Computed values

## interstitial H in amorphous Ga-Zn oxide (Ga:Zn = 1:5), 150-atom sample no. 4, Fermi level at the conduction band minimum, against ½H2
HSE06 (relaxed in HSE06) results
remark: a learned potential made the glass; not checked against measurements
E_f at the most stable site (q = +1): -0.66 eV
formation energy E_f at the most favorable site for charge -1, with the -1 state restricted to the hydride: 0.10 eV

## vacant O site in amorphous In–Ga oxide (In:Ga = 1:2), N = 180 atoms, sample 1, E_F − E_CBM = 0, with respect to ½O2
HSE results
remark: a learned potential made the glass; not checked against measurements
E_f at the most stable site (q = 0): 2.55 eV

## H interstitial in an amorphous In-Zn mixed oxide (In:Zn = 1:3 by moles of metal), N = 153 atoms, sample 1, E_F − E_CBM = 0, with respect to ½H2
HSE results
remark: a learned potential made the glass; not checked against measurements
E_f at the most stable site (q = +1): -1.20 eV
formation energy E_f at the most favorable site for charge -1, with the -1 state restricted to the hydride: 1.07 eV

## interstitial hydrogen in amorphous indium gallium zinc oxide (In:Ga:Zn = 1:4:1), N = 174 atoms, sample 8, E_F − E_CBM = 0, with respect to ½H2
HSE results
remark: a learned potential made the glass; not checked against measurements; includes a lasting rearrangement of the glass
minimum E_form over sites (q = -1, hydroxyl next to 2 trapped electrons): -0.14 eV

## interstitial H in amorphous Ga-Zn oxide (Ga:Zn = 1:2), 156-atom sample no. 2, Fermi level at the conduction band minimum, against ½H2
r²SCAN results
remark: a learned potential made the glass; not checked against measurements
E_f at the most stable site (q = +1): -1.28 eV
formation energy E_f at the most favorable site for charge -1, with the -1 state restricted to the hydride: 0.75 eV

## an O vacancy in amorphous InGaZnO4, 168-atom sample no. 7, Fermi level at the conduction band minimum, against ½O2
DD-PBE0 results
remark: a learned potential made the glass; not checked against measurements
E_f at the most stable site (q = +2): 2.65 eV
E_f at the most stable site (q = 0): 2.50 eV

## vacant O site in amorphous In–Zn oxide (In:Zn = 1:5), N = 150 atoms, sample 1, E_F − E_CBM = 0, with respect to ½O2
HSE06 (relaxed in HSE06) results
remark: a learned potential made the glass; not checked against measurements
E_f at the most stable site (q = 0): 2.16 eV

## an O vacancy in amorphous In-Ga oxide (In:Ga = 1:1), 180-atom sample no. 4, Fermi level at the conduction band minimum, against ½O2
r²SCAN results
remark: a learned potential made the glass; not checked against measurements
E_f at the most stable site (q = 0): 2.25 eV

## interstitial hydrogen in amorphous indium gallium zinc oxide (In:Ga:Zn = 4:1:1), N = 174 atoms, sample 5, E_F − E_CBM = 0, with respect to ½H2
DD-PBE0 results
remark: a learned potential made the glass; not checked against measurements; corrected for the glass's own relaxation
E_f at the most stable site (q = +1): -0.87 eV

## an O vacancy in amorphous In-Ga-Zn oxide (In:Ga:Zn = 3:2:1), mean over samples, Fermi level at the conduction band minimum, against ½O2
HSE results
remark: a learned potential made the glass; not checked against measurements
E_f at the most stable site (q = +2): 1.93 eV
E_f at the most stable site (q = 0): 2.31 eV

## interstitial hydrogen in amorphous indium gallium zinc oxide (In:Ga:Zn = 1:1:2), N = 162 atoms, sample 3, E_F − E_CBM = 0, with respect to ½H2
HISS results
remark: a learned potential made the glass; not checked against measurements; includes a lasting rearrangement of the glass
minimum E_form over sites (q = -1, hydroxyl next to 2 trapped electrons): 0.28 eV

## an O vacancy in amorphous In-Ga-Zn oxide (In:Ga:Zn = 1:2:1), 171-atom sample no. 8, Fermi level at the conduction band minimum, against ½O2
HSE06 (relaxed in HSE06) results
remark: a learned potential made the glass; not checked against measurements
E_f at the most stable site (q = 0): 2.50 eV

## an O vacancy in amorphous In-Zn oxide (In:Zn = 2:1), 168-atom sample no. 5, Fermi level at the conduction band minimum, against ½O2
r²SCAN results
remark: a learned potential made the glass; not checked against measurements; corrected for the glass's own relaxation
E_f at the most stable site (q = +2): 1.15 eV

## a-Ga2O3 containing one V_O, N = 180 atoms, sample 2, E_F − E_CBM = 0, with respect to ½O2
HISS results
remark: a learned potential made the glass; not checked against measurements
E_f at the most stable site (q = +2): 4.50 eV
E_f at the most stable site (q = 0): 3.11 eV

## interstitial H in amorphous In-Ga-Zn oxide (In:Ga:Zn = 1:3:2), 168-atom sample no. 6, Fermi level at the conduction band minimum, against ½H2
DD-PBE0 results
remark: a learned potential made the glass; not checked against measurements
E_f at the most stable site (q = +1): -0.04 eV
formation energy E_f at the most favorable site for charge -1, with the -1 state restricted to the hydride: -0.02 eV
minimum E_form over sites (q = -1, hydroxyl next to 2 trapped electrons): -0.35 eV

## interstitial H in amorphous In2O3, 180-atom sample no. 2, Fermi level at the conduction band minimum, against ½H2
DD-PBE0 results
remark: a learned potential made the glass; not checked against measurements
E_f at the most stable site (q = +1): -1.55 eV
formation energy E_f at the most favorable site for charge -1, with the -1 state restricted to the hydride: 0.83 eV

## interstitial hydrogen in amorphous indium gallium zinc oxide (In:Ga:Zn = 4:2:3), N = 168 atoms, sample 3, E_F − E_CBM = 0, with respect to ½H2
HSE06 (relaxed in HSE06) results
remark: a learned potential made the glass; not checked against measurements
E_f at the most stable site (q = +1): -1.30 eV
formation energy E_f at the most favorable site for charge -1, with the -1 state restricted to the hydride: -0.14 eV

## H interstitial in an amorphous In-Zn mixed oxide (In:Zn = 1:1 by moles of metal), N = 162 atoms, sample 4, E_F − E_CBM = 0, with respect to ½H2
HSE results
remark: a learned potential made the glass; not checked against measurements; corrected for the glass's own relaxation
E_f at the most stable site (q = +1): -1.53 eV

## vacant O site in amorphous In–Ga oxide (In:Ga = 1:5), N = 180 atoms, sample 6, E_F − E_CBM = 0, with respect to ½O2
HISS results
remark: a learned potential made the glass; not checked against measurements; corrected for the glass's own relaxation
E_f at the most stable site (q = +2): 3.76 eV

## O vacancy in amorphous In–Ga–Zn–O with a cation ratio In:Ga:Zn of 3:1:2, N = 168 atoms, sample 4, E_F − E_CBM = 0, with respect to ½O2
HSE06 (relaxed in HSE06) results
remark: a learned potential made the glass; not checked against measurements; corrected for the glass's own relaxation
E_f at the most stable site (q = +2): 1.36 eV
E_f at the most stable site (q = 0): 1.83 eV

## interstitial hydrogen in amorphous indium gallium zinc oxide (In:Ga:Zn = 10:1:1), N = 177 atoms, sample 1, E_F − E_CBM = 0, with respect to ½H2
HISS results
remark: a learned potential made the glass; not checked against measurements; includes a lasting rearrangement of the glass
minimum E_form over sites (q = -1, hydroxyl next to 2 trapped electrons): 0.15 eV

## interstitial hydrogen in amorphous indium gallium zinc oxide (In:Ga:Zn = 2:1:2), N = 161 atoms, sample 1, E_F − E_CBM = 0, with respect to ½H2
HSE results
remark: a learned potential made the glass; not checked against measurements
E_f at the most stable site (q = +1): -1.06 eV
formation energy E_f at the most favorable site for charge -1, with the -1 state restricted to the hydride: 1.09 eV

## interstitial hydrogen in amorphous indium gallium zinc oxide (In:Ga:Zn = 1:1:4), N = 156 atoms, sample 5, E_F − E_CBM = 0, with respect to ½H2
HSE06 (relaxed in HSE06) results
remark: a learned potential made the glass; not checked against measurements
E_f at the most stable site (q = +1): -0.95 eV
formation energy E_f at the most favorable site for charge -1, with the -1 state restricted to the hydride: 0.60 eV

## O vacancy in amorphous In–Ga–Zn–O with a cation ratio In:Ga:Zn of 5:1:3, N = 168 atoms, sample 3, E_F − E_CBM = 0, with respect to ½O2
DD-PBE0 results
remark: a learned potential made the glass; not checked against measurements
E_f at the most stable site (q = +2): 2.04 eV
E_f at the most stable site (q = 0): 2.68 eV